First-principles data

PBEsol run on Ag2FeGeSe4 (Pmn2_1) finished: a-axis lattice constant = 7.881 Å, unit-cell edge length b = 7.185 Å, c = 6.704 Å
r²SCAN run on CaPtSb (Pnma), Bi substituting for Sb, 1 in 8 finished: a-axis lattice constant = 7.407 Å, unit-cell edge length b = 4.604 Å, c = 7.932 Å, average distance from the dopant site to its 4 nearest neighbors = 2.819 Å, relative variation of the volume per atom = 0.907 %
r²SCAN run on Y8CSe3S4 (R-3m) finished: a-axis lattice constant = 7.931 Å, c = 19.17 Å
r²SCAN run on LaNiGe2 (Cmcm) finished: a-axis lattice constant = 4.323 Å, unit-cell edge length b = 16.88 Å, c = 4.236 Å, mass density = 7.367 g/cm3, avg. NN distance rNN = 2.576 Å, shortest interatomic distance = 2.358 Å